Compound  Space group  Functional  Remark  Density of states within about 0.4 eV of the Fermi energy [states/eV per atom]
Nb2WMoS8  P3m1, no. 156  PBE+D3(BJ)  doubtful  0.350
PtPdGeSi  Pm, no. 6  PBEsol  -  0.278